DD-r2SCANH with spin-orbit coupling gives Ba3 Li4 N6 Si2 [C2/m] an offset of the lowest direct gap above the band gap computed with DD-r²SCANH of 0.05 eV.